First-principles data

Within PBE0-D3(BJ), the gas-phase reaction InMe2(NHMe) → InHMe2 + HN=CH2 (remark: not checked against measurements) is found to have an enthalpy of reaction at 298 K of 134.2 kJ mol⁻¹ and a reaction entropy at a temperature of 298 K and a pressure of 1 bar of 152 J/(mol K).
the gas-phase reaction GeH3(NEt2) → GeH2 + HNEt2 was studied in r2SCAN-D4//PBE0-D3(BJ) (remark: not checked against measurements), where its enthalpy of reaction at 298 K equals 154.1 kJ mol⁻¹.
Within PW6B95-D3(BJ)//ωB97X-D3(BJ), the metathesis reaction PtCl2(CO)2 + SiH2I2 → PtClI(CO)2 + SiH2ClI in the gas phase (remark: not checked against measurements) is found to have a ΔH$_{rxn}$ at 298 K of -51.5 kJ mol⁻¹.
Within ωB97M-V//PBE0-D3(BJ), the gas-phase reaction Al(N(CH3)2)2(dmap) → Al(CH3N(CH3)CH2CH(CH2)O)(N(CH3)2) + HN(CH3)2 (dmap: 1-dimethylamino-2-propoxide) (remark: not checked against measurements) is found to have an enthalpy of reaction at 298 K of 205.0 kJ mol⁻¹.
Within ωB97M-V//PBE0-D3(BJ), the gas-phase reaction GeCl3(NHtBu) → GeCl3(NH2) + Me2C=CH2 (remark: not checked against measurements) is found to have an enthalpy of reaction at 298 K of 69.6 kJ mol⁻¹, a reaction Gibbs free energy at 298 K and 1 bar of 13 kJ mol⁻¹, a reaction Gibbs free energy at 500 K and 1 bar of -28 kJ mol⁻¹ and a reaction Gibbs free energy at 700 K and 1 bar of -68 kJ mol⁻¹.
the gas-phase reaction Ti(NHMe)(NMe2)3 → TiH(NMe2)3 + HN=CH2 was studied in r2SCAN-D4//PBE0-D3(BJ) (remark: not checked against measurements), where its enthalpy of reaction at 298 K equals 207.1 kJ mol⁻¹.
the gas-phase reaction Ti(N(CH3)2)4 → Ti(CH3NCH2)(N(CH3)2)2 + HN(CH3)2 was studied in RPBE//PBE0-D3(BJ) (remark: not checked against measurements), where its enthalpy of reaction at 298 K equals 155.3 kJ mol⁻¹.
Within ωB97M(2)//PBE0-D3(BJ), the gas-phase reaction TiCp2Cl2 + H2O → TiCp2Cl(OH) + HCl (remark: not checked against measurements) is found to have an enthalpy of reaction at 298 K of 48.4 kJ mol⁻¹.